Within revTPSS, PbBaAsI [Pmm2, no. 25] (remark: doubtful: the gap is so narrow that the bands may be inverted) is found to have an effective mass of electrons of 0.62 m_0. Mg$_{3}$F$_{2}$Br$_{4}$ [I4/mmm, no. 139] ((001) plane strained biaxially by +1.2%) was studied in GLLB-SC, where its effective mass of electrons equals 0.44 m_0. C$_{5}$Si [P3m1, no. 156] ((0001) plane strained biaxially by -1.5%) was studied in DFT-PBE, where its effective mass of electrons equals 0.42 m_0. Within AM05, RuFe3C4 [R3] (-0.75% biaxial strain in the (11-20) plane) (remark: doubtful: the gap is so narrow that the bands may be inverted) is found to have an effective mass of electrons of 1.31 m_0. TiMgSe$_{3}$ [P4mm, no. 99] was studied in vdW-DF-C09 (remark: doubtful: the gap is so narrow that the bands may be inverted), where its effective mass of electrons equals 0.50 m_0. TiZrCa$_{2}$O$_{6}$ [Pmm2, no. 25] was studied in DFT-r2SCAN (remark: doubtful), where its effective mass of electrons equals 1.07 m_0. Rb$_{5}$PI$_{2}$ [P4/mmm, no. 123] was studied in DFT-PBEsol, where its effective mass of electrons equals 0.28 m_0. MgGeO3 [R32] was studied in DFT-PBEsol, where its effective mass of electrons equals 0.30 m_0. CdPO3 [R3] (+2.4% uniaxial strain along [0001], other dimensions held) was studied in DFT (LDA) (remark: doubtful), where its effective mass of electrons equals 0.96 m_0. PbGeF$_{8}$ [C2/m, no. 12] was studied in DFT (LDA), where its effective mass of electrons equals 0.72 m_0. Within DFT-r2SCAN, Sr2GaSbO6 [Fm-3m] is found to have an effective mass of electrons of 0.22 m_0. LuYAl2O6 [I-42m] was studied in DFT-PBEsol, where its effective mass of electrons equals 0.68 m_0. alpha-lithium hexahydroaluminate was studied in AM05 (remark: doubtful), where its effective mass of electrons equals 0.65 m_0. Within DFT-PBE, Ga$_{3}$Al$_{4}$As$_{7}$ [R3m, no. 160] (sheared by +2.25% between the [1-100] and [0001] axes) is found to have an effective mass of electrons of 0.06 m_0. TaSbO$_{5}$ [I4mm, no. 107] (P = 5 GPa) was studied in DFT-PBEsol, where its effective mass of electrons equals 1.25 m_0. AlGaO$_{3}$ [R3m, no. 160] was studied in rSCAN, where its effective mass of electrons equals 0.36 m_0. ordered Sb$_{2}$S$_{1.5}$Se$_{1.5}$ [Pmc2$_{1}$, no. 26] was studied in PBE+D3(BJ), where its effective mass of electrons equals 0.39 m_0. Within DFT-PBEsol, ordered AlP$_{0.5}$As$_{0.5}$ [P3m1, no. 156] is found to have an effective mass of electrons of 0.32 m_0. Within DFT-PBE, AlGa$_{5}$N$_{6}$ [P3m1, no. 156] is found to have an effective mass of electrons of 0.17 m_0. Within DFT-PBEsol, tetragonal PbTiO3 [P4mm] (+1% biaxial strain in the (001) plane) (remark: doubtful) is found to have an effective mass of electrons of 0.77 m_0. Within DFT-PBE, TiSnPb$_{2}$O$_{6}$ [R3m, no. 160] is found to have an effective mass of electrons of 0.96 m_0. ZrTiCaBaO$_{6}$ [F-43m, no. 216] was studied in TPSS, where its effective mass of electrons equals 0.61 m_0. Within DFT-PBE, a two-dimensional crystal of Bi$_{3}$SbS$_{3}$Te$_{3}$ (biaxial strain ε$_{∥}$ = -2%) is found to have an effective mass of electrons of 0.12 m_0. Within GLLB-SC, a two-dimensional crystal of GaInSSe (biaxial strain ε$_{∥}$ = -0.5%) is found to have an effective mass of electrons of 0.25 m_0.